Within ωB97M-V//r²SCAN+rVV10, the reaction [CH3S]* + HfCl4 → Cl* + [CH3S]HfCl3 at a full inhibitor layer of methanethiol (bound by MeSH + OH* → CH3S* + H2O; 3.3 per nm²) on amorphous HfO₂ surface with an OH density of 6.7 nm⁻² (1.19 nm² cell) (remark: not checked against measurements; from a constrained structure, not a true saddle; one patch of a glass that a learned potential made; the constraint may raise the top; the products lie above the transition state) is found to have a transition-state energy (relative to the separated reactants) of -0.63 eV. Within r²SCAN+rVV10, the reaction Si(OH)(OtBu)3 → Si(OH)(OtBu)2* + OtBu* (Si(OH)(OtBu)3 = tris(tert-butoxy)(hydroxy)silane) at a full inhibitor layer of butanethiol (bound by BuSH → C4H9S* + ½ H2; 5.7 per nm²), less one molecule per cell, on bare Ru(0001) (1.57 nm² cell) (remark: not checked against measurements; from a constrained structure, not a true saddle) is found to have a transition-state energy (relative to the separated reactants) of 6.75 eV, an activation barrier (from the adsorbed state) of 7.48 eV and a shift of the transition-state energy by the inhibitor (inhibited less uninhibited surface, each at its best site) of 8.18 eV. Within optB88-vdW//r²SCAN+rVV10, the reaction Si2Cl6 → Si2Cl5* + Cl* at a full inhibitor layer of butanethiol (bound by BuSH → C4H9S* + ½ H2; 6.1 per nm²), less one molecule per cell, on W(110) (clean surface) (1.48 nm² cell) (remark: not checked against measurements; from a constrained structure, not a true saddle; the inhibitors move aside, over an unknown barrier; the reference layer relaxed to a lower form) is found to have a transition-state energy (relative to the separated reactants) of 1.70 eV, an activation barrier (from the adsorbed state) of 2.45 eV and a shift of the transition-state energy by the inhibitor (inhibited less uninhibited surface, each at its best site) of 2.21 eV. Within RPBE//r²SCAN+rVV10, the reaction Ru(EtCp)(NC4H4) → Ru(NC4H4)* + EtCp* (Ru(EtCp)(NC4H4) = (ethylcyclopentadienyl)(pyrrolyl)ruthenium) on clean TiN(100) (1.16 nm² cell) (remark: r2SCAN+rVV10 missed its lab check on barriers; crowded by its periodic images) is found to have a transition-state energy (relative to the separated reactants) of 2.29 eV and a largest barrier from a minimum on the path itself of 2.43 eV. The reaction Ir(MeCp)(chd) → Ir(chd)* + MeCp* (Ir(MeCp)(chd) = (1,3-cyclohexadiene)(methylcyclopentadienyl)iridium) at a full inhibitor layer of aniline (bound by aniline → C6H6N* + ½ H2; 5.4 per nm²), less one molecule per cell, on Cu(111) (clean surface) (1.48 nm² cell) was studied in rev-vdW-DF2//r²SCAN+rVV10 (remark: not checked against measurements; a surface atom is drawn up, over an unknown barrier; from a constrained structure, not a true saddle; the inhibitors move aside, over an unknown barrier), where its transition-state energy (relative to the separated reactants) equals 2.65 eV, its activation barrier (from the adsorbed state) equals 3.21 eV and its shift of the transition-state energy by the inhibitor (inhibited less uninhibited surface, each at its best site) equals 2.39 eV. Within ωB97M-V//r²SCAN+rVV10, the reaction [C6H5N]H* + Ru(EtCp)2 → [C6H5N]Ru(EtCp)* + EtCpH (Ru(EtCp)2 = bis(ethylcyclopentadienyl)ruthenium) at a full inhibitor layer of aniline (bound by aniline → C6H6N* + H*; 1.4 per nm²) on dried a-SiO₂ substrate with strained Si exposed at the surface and free OH at 1.4 groups/nm² (1.45 nm² cell) (remark: not checked against measurements; one patch of a glass that a learned potential made; the slab has a lower form) is found to have a transition-state energy (relative to the separated reactants) of 2.19 eV, an activation barrier (from the adsorbed state) of 3.27 eV, a reaction energy (from the separated reactants to the adsorbed products) of 1.11 eV and a reaction energy (from the separated reactants to the separated products) of 2.06 eV.